{"compound": "a-InGaZnO₄ obtained at a quenching rate of 3 K ps⁻¹", "system": "In atom (bonded to 6 O; 3.77 Å from the defect) at an O vacancy with one H 4.4 Å away (charge +1; as H on metal; the missing O was bonded to 2 Ga and 1 Zn; the metals nearest to the vacant site are Ga at 1.8 Å, Ga at 2.0 Å, Zn at 2.7 Å, Zn at 2.9 Å and Zn at 3.2 Å)", "method": "HSE06 on r²SCAN geometries", "remark": "such values missed their lab check, which had only other elements; a learned potential made the glass", "¹¹⁵In quadrupole coupling C_Q (eQV_zz/h) [MHz]": -210}
{"compound": "HfO₂", "space_group": "Pca2₁", "system": "Sr_Hf-V_O, minimum-energy configuration at every charge state", "method": "r2SCAN meta-GGA", "remark": "not checked against measurements", "relaxation volume of the defect with charge 0 [Å^3]": 8.9, "formation energy sensitivity to equibiaxial tensile strain in the (001) plane for the defect with charge 0, ∂E_form/∂ε [meV/%]": -112, "slope of defect formation energy vs. axial tensile strain, uniaxial stress in the [100] direction, q = 0 [meV/%]": -60}
{"compound": "trivalent Si center back-bonded to two Si atoms and one O atom near the Si(001)/HfO₂ interface", "system": "0.6 Å into the Si from interface 2, the lower (001) face of Si against HfO2, total charge 0, reaction: Si-H + HF → Si-F + H2", "method": "r²SCAN+rVV10", "remark": "one path at one site in one model; not checked against measurements", "E(initial) w.r.t. isolated passivated site (q = 0) + gas-phase HF [eV]": -0.28, "energy of the transition state with respect to a lone neutral passivated site and a free HF molecule [eV]": 0.86, "E_final − [E(isolated neutral passivated site) + E(HF, gas)] [eV]": -1.53, "reaction energy from isolated reactants to isolated products [eV]": -1.43}
{"compound": "CdS", "space_group": "P6₃mc", "system": "hexagonal wurtzite, shear plane (0001), shear direction [1-100], cell otherwise free to deform", "method": "r2SCAN meta-GGA", "smallest cadmium–sulfur separation at maximum stress between atoms that were neighbours at zero strain [Å]": 2.52, "largest separation of initially neighbouring cadmium and sulfur atoms at the highest stress reached [Å]": 2.63}
{"compound": "gaseous HfH(NMe2)3", "system": "name: tris(dimethylamido)hydridohafnium", "method": "G0W0@ωB97X-D3(BJ)//ωB97X-D3(BJ)", "remark": "not checked against measurements", "EB of occupied level 1 (numbered from the HOMO, degenerate levels grouped) [eV]": 8.4, "EB of occupied level 2 (numbered from the HOMO, degenerate levels grouped) [eV]": 9.6, "EB of occupied level 3 (numbered from the HOMO, degenerate levels grouped) [eV]": 11.2, "EB of occupied level 4 (numbered from the HOMO, degenerate levels grouped) [eV]": 13.1, "EB of occupied level 5 (numbered from the HOMO, degenerate levels grouped) [eV]": 13.8, "EB of occupied level 6 (numbered from the HOMO, degenerate levels grouped) [eV]": 15.0}
{"compound": "wurtzite GaN", "system": "As_N-Li_Ga, charge -2, atom: As with 1 Li at 2.26 Å and 3 Ga at 2.26 Å, part of the defect", "method": "HSE06 ΔSCF on r²SCAN geometries", "remark": "such values missed their lab check", "As 3d XPS chemical shift vs. As on the Ga site (q = +2) [eV]": -6.57}
{"compound": "reaction Ru(C2H5)Cp(CO)2* → Ru(C2H5)Cp(CO)* + CO* on Ru(10-15) precovered with 8.9 NH per nm²", "system": "cell cross-section 1.69 nm^2", "method": "r²SCAN+rVV10//rev-vdW-DF2", "remark": "the same calculation in rev-vdW-DF2 missed its lab check on clean surfaces' barriers; it binds differently on the clean surface", "change in transition-state energy from the clean surface, with both energies relative to the gas [eV]": 2.24}
{"compound": "Si-terminated C49-TiSi₂(021) with one Ti atom 1.0 Å below the surface replaced by Sb", "system": "axes a < c < b, Sb shifts off its nominal site", "method": "RPBE on rescaled rev-vdW-DF2 geometries", "remark": "the same calculation in rev-vdW-DF2 missed its lab check on pure metals; the real surface would probably be partly covered by its own adatoms; metastable, as the impurity lies lower away from the site; reference state: metastable, as a structure with a displaced host atom lies over 1 eV lower", "solute segregation energy (zero at the corresponding site 4.5 Å deep, negative where this site is more stable) [eV]": -3.20}
{"compound": "H at an interstitial site in amorphous In-Ga-Zn oxide (In:Ga:Zn = 1:3:6 at. ratio)", "system": "number of atoms: 154, sample index: 3", "method": "DD-PBE0 + transition-state theory with r²SCAN prefactors", "remark": "a learned potential made the glass; the activation energy is too high, to judge by measurements", "log10 D_eff [cm²/s] (T = 300 °C, EF = CBM, trapping at q = -1)": -12.1}
{"compound": "HfO₂ on In₂O₃ (both amorphous)", "system": "added N atom (bonded to 1 O at 1.46 Å, 1 In at 2.08 Å and 2 Hf at 2.16 to 2.52 Å; 0.4 Å into the amorphous In2O3 from the interface) at an O vacancy with 2 N in place of 2 O beside it (charge +2; 0.6 Å into the amorphous In2O3 from the interface) in a stack", "method": "HSE06 ΔSCF", "remark": "atoms' shifts narrowly missed their lab check; one small model of the interface; includes a wider rearrangement of the stack", "N 1s core-level binding energy referenced to the a-In₂O₃ VBM (calibrated against one experimental line) [eV]": 395.76}
{"compound": "RuO₂", "space_group": "P4₂/mnm", "system": "rutile-type lattice, shear plane (001), shear direction [010], with relaxation of all other stresses", "method": "r2SCAN meta-GGA", "E_strain at shear strain γ = 21% [meV/atom]": 180.6, "E_strain at shear strain γ = 24.5% [meV/atom]": 244.9, "E_strain at shear strain γ = 28% [meV/atom]": 316.8, "E_strain at shear strain γ = 31.5% [meV/atom]": 397.5, "E_strain at shear strain γ = 33.7% [meV/atom]": 451.0, "E_strain at shear strain γ = 35% [meV/atom]": 487.6}
{"compound": "interstitial H in the near-interface region of the HfO₂/In-terminated InAs(001) system", "system": "1.3 Å into the InAs from interface 1, the upper cation-terminated (001) face of InAs against HfO2, bonded to 1 O at charge +1, bonded to 1 O at charge -1", "method": "HSE06 hybrid DFT", "remark": "one site in one model; shallow levels aren't counted; its depth differs with its charge", "stable charge state across the InAs band gap [e]": 1}
{"compound": "Al₃InAs₄", "space_group": "P-43m", "system": "Nᵢ defect, ordered alloy", "method": "G0W0@r²SCAN + r²SCAN relaxation energies", "remark": "a lower state may be missing; not converged with the cell's size; not checked against measurements", "(0/1+) defect level above the top of the valence band [eV]": 0.35, "(1-/0) defect level above the top of the valence band [eV]": 1.04}
{"compound": "TS2 (SiF₃-OSi(OH)₃ + H₃PO₄, Si–O cleavage, SiO₂ cluster model, aq.)", "system": "1 further explicit water, etchant at 1 mol/L, associative path; at this point: Si-O forms", "method": "ωB97M-V/SMD//B3LYP-D4", "WBI of the Si–O bond to the leaving group": 0.62, "partial charge on the central Si from IAO population analysis [e]": 2.00, "q_IAO(leaving O) [e]": -1.03, "Wiberg bond order of the Si–O bond being formed": 0.15}
{"compound": "β-Si₃N₄", "system": "Hf_Si-Oᵢ, charge -1, spin 1/2, about C1 symmetry, nucleus: Si with 4 N at 1.76 to 1.85 Å and 1 O at 1.79 Å, 1.79 Å from the atom with the most spin", "method": "HSE06 hybrid DFT", "remark": "this charge is never the stable one; the isotropic part lacks core polarization", "isotropic hyperfine interaction with the ²⁹Si nucleus [MHz]": 28.0, "²⁹Si anisotropic HFCC A_aniso (A∥ = A_iso + 2A_aniso) [MHz]": -1.19}
{"compound": "MgAl2O4 spinel", "space_group": "Fd-3m", "system": "Ag on Al's site", "method": "r2SCAN meta-GGA", "remark": "this charge state isn't settled", "Ag–O nearest-neighbour bond length for charge +1 [Å]": 2.00, "Ag off-site displacement, q = +1 [Å]": 0.01}
{"compound": "4H-SiC", "system": "P substituting for Si complexed with vanadium substituting for Si, 4H polytype, charge 0, spin 1, on the quasi-cubic site of Si and the quasi-cubic site of Si, about C1 symmetry, nucleus: Si with 4 C at 1.84 to 1.90 Å, 3.09 Å from the atom with the most spin", "method": "r²SCAN on HSE06 geometries", "spin-up minus spin-down electron count in the atom's Voronoi cell [electrons]": 0.011}
{"compound": "polar orthorhombic ZrO₂ (No. 29) with 3.12% of the anions replaced by C and 3.12% of the O sites vacant to balance charge", "system": "Zr₃₂C₂O₆₀ supercell, zero stress", "method": "r2SCAN meta-GGA", "remark": "not checked against measurements", "Hill-averaged bulk modulus [GPa]": 207, "shear modulus G (VRH) [GPa]": 95}
{"compound": "GaN:Ca,Ge (12.5 and 12.5 cat%, respectively), layered hexagonal structure with the layers fixed flat", "system": "unstressed, disorder represented by a single Ga₃₆Ca₆Ge₆N₄₈ quasirandom cell", "method": "r²SCAN+rVV10", "remark": "not checked against measurements", "E − Ewz [meV per formula unit]": 398.9}
{"compound": "near-interface N_O in an a-HfO₂/a-InGaZn₄O₇ stack", "system": "z = 5.5 Å into a-HfO₂ (z = 0 at interface 2), bonding neighbors: 4 Hf", "method": "HSE06 hybrid DFT", "remark": "one site in one model; one charge is only metastable; includes a wider rearrangement of the stack; not converged with the cell's size; this method missed its lab check", "thermodynamic charge-state transition energy (+4/+3) measured from the valence band top of amorphous InGaZn₄O₇ [eV]": 2.59, "separation between the amorphous InGaZn₄O₇ conduction-band edge and the +4/+3 trap level, EC − Et [eV]": -0.12, "thermodynamic charge-state transition energy (+4/+3) measured from the valence band top of amorphous HfO₂ [eV]": 2.45, "separation between the amorphous HfO₂ conduction-band edge and the +4/+3 trap level, EC − Et [eV]": 3.10, "thermodynamic charge-state transition energy (+2/+1) measured from the valence band top of amorphous InGaZn₄O₇ [eV]": 2.51, "separation between the amorphous InGaZn₄O₇ conduction-band edge and the +2/+1 trap level, EC − Et [eV]": -0.04}
{"compound": "O/TiN(100) at a coverage of 8.4 atoms/nm² on the initially bare surface", "system": "recoil ejection of TiO4 from the surface, kick along the outward normal to the entire TiO₄ group with the ligands it shares with neighbours, 1 Ti–N and 4 O–Ti surface bonds, Ti 0.25 Å beneath the top atom, cell area 0.71 nm², 0 K", "method": "r²SCAN molecular dynamics", "remark": "not checked against measurements; the threshold for a recoil of one of its atoms alone could be quite different", "threshold energy for recoil ejection [eV]": 28.9, "minimum recoil energy for ejection over the removal energy at frozen geometry": 1.30}
{"compound": "ZrN (110)", "space_group": "Fm-3m", "system": "16.2 Å thick slab, relaxed (1×1) surface cell, cleaved between planes 1.62 Å apart, both surfaces terminated by Zr and N", "method": "r2SCAN meta-GGA", "remark": "r2SCAN probably overstates the clean faces' magnetism", "WF [eV]": 3.58, "expt.": "ZrN (Fm-3m): work function = 3.9 eV"}
{"compound": "a-InGaZnO (In:Ga:Zn = 2:1:3)", "system": "Ga atom (neighbours O at 1.83, 1.93 and 1.93 Å; H at 1.59 Å; nearest metal Zn at 2.80 Å; 1.59 Å from the defect) at an O vacancy holding one H (charge -1; as H on metal; the missing O was bonded to 2 In and 1 Ga; nearest metals Ga at 2.0 Å, In at 2.4 Å, In at 2.4 Å, Zn at 3.1 Å and Ga at 3.1 Å)", "method": "r²SCAN ΔSCF", "remark": "not checked against measurements; a learned potential made the glass; it may ionize in a larger cell; metals trap two of the electrons, and in HSE06 such forms are almost never as stable as charge +1; includes a lasting rearrangement of the glass; without the cell's charged background, about 0.2 eV higher per unit of positive charge", "ΔEB(Ga 2p) with respect to the pristine-film Ga average [eV]": -0.22}
{"compound": "CH₃CHCCHCCHCH* dissociation to CH₃CCCHCCHCH* + H* on the CoSi₂(110) surface exposing both Co and Si", "method": "harmonic transition-state theory on rev-vdW-DF2", "remark": "this method missed its lab check on barriers", "lg(k_fwd/s⁻¹) at 200 °C": 1.2, "lg(k_fwd/s⁻¹) at 300 °C": 3.3, "lg(k_fwd/s⁻¹) at 400 °C": 4.7, "lg(k_rev/s⁻¹) at 300 °C, site-normalised, unit coverages": 8.7}
{"compound": "the aqueous oxidation of the Si-H bond of SiH3-H by H2O2 with NH3", "system": "3 further explicit waters, etchant at 1 mol/L, its parts already together, multistep oxidation", "method": "ωB97M-V/SMD//B3LYP-D4", "remark": "this method missed its lab check", "electronic energy of the reactant complex relative to the isolated reactants [kJ/mol]": -14.1, "electronic energy of the first transition state (Si-O bond formation) relative to the separated reactants [kJ/mol]": 5.6, "relative electronic energy of the adduct intermediate (separated reactants set to zero) [kJ/mol]": -0.8, "relative electronic energy of TS2 (H-O forming, Si-H breaking, O-O breaking, H transfer) vs. separated reactants [kJ/mol]": 62.4, "electronic energy of the product complex relative to the isolated reactants [kJ/mol]": -452.7}
{"compound": "Cu₂O", "space_group": "Pn-3m", "system": "Ir_Cu defect", "method": "r²SCAN with HSE06 band edges", "remark": "such peaks were too low in GaN", "emission maximum assuming radiative electron capture by a center of charge +1 [eV]": 1.08}
{"compound": "HF-covered rutile GeO₂(110) (0.9 HF/nm², initially bare)", "system": "1.07 nm^2 surface supercell", "method": "r²SCAN+rVV10", "remark": "from a provisional projection; sensitive to the slab's thickness", "mean F-Ge ICOHP for added F bonded to 1 Ge [eV]": -6.88, "mean F-Ge bond order (ICOBI) for added F bonded to 1 Ge": 0.57}
{"compound": "Te-substituted InN (P63mc, N-site dopant fraction 1.39%, dopant density 4.5×10²⁰ cm⁻³)", "system": "periodic dopants in the neutral charge state, lattice vectors of the r2SCAN-relaxed undoped host, spin-orbit effects omitted", "method": "LAK on r²SCAN geometries", "remark": "not checked against measurements", "ratio of free-electron concentration to dopant concentration": 1}
{"compound": "diffusion of cobalt along the Σ3 (111)[1-10] symmetrical tilt grain boundary in face-centered cubic copper", "method": "DFT (PBEsol)", "remark": "the same calculation in r2SCAN missed its lab check", "activation enthalpy of diffusion in the [1-10] direction, including any defect formation enthalpy [eV]": 2.36, "activation enthalpy of diffusion in the [11-2] direction, including any defect formation enthalpy [eV]": 2.36, "change in diffusion activation energy from bulk to boundary (direction of lowest activation energy) [eV]": 0.00, "activation energy in the easiest direction minus the bulk value, plus the segregation energy [eV]": 0.01}
{"compound": "anosovite-type Ta₃N₅", "system": "Mn_Ta defect, 8f Wyckoff site, 6 N neighbours, mean distance 2.09 Å", "method": "HSE06 hybrid DFT", "Mn–N nearest-neighbour bond length for charge +1 [Å]": 1.81, "Mn off-site displacement, q = +1 [Å]": 0.14, "Mn–N nearest-neighbour bond length for charge -1 [Å]": 1.95, "Mn off-site displacement, q = -1 [Å]": 0.09, "Mn–N nearest-neighbour bond length for charge -2 [Å]": 1.95, "Mn off-site displacement, q = -2 [Å]": 0.17}
{"compound": "amorphous In-Zn mixed oxide with a molar In-to-Zn ratio of 1:1", "system": "O atom (of a hydroxyl; neighbours Zn at 2.04 Å (which has 4 O), Zn at 2.12 Å (4 O), In at 2.36 Å (5 O); H at 0.974 Å; 0.97 Å from the defect) at interstitial H (charge -1; as a hydroxyl; nearest metals Zn at 2.3 Å, Zn at 2.5 Å, In at 2.8 Å, Zn at 3.3 Å and In at 3.3 Å)", "method": "HSE06 on r²SCAN geometries", "remark": "such values missed their lab check; a learned potential made the glass; it may ionize in a larger cell; metals trap two of the electrons, and in HSE06 such forms are almost never as stable as charge +1", "¹⁷O C_Q [MHz]": -5.67, "EFG asymmetry parameter η": 0.86}
{"compound": "amorphous In-Zn mixed oxide with a molar In-to-Zn ratio of 5:1", "system": "O atom (bonded to 4 In at 2.07 to 2.26 Å), defect-free, melt-quenched sample 3", "method": "LAK on r²SCAN geometries", "remark": "such values missed their lab check; a learned potential made the glass", "¹⁷O C_Q [MHz]": -1.71}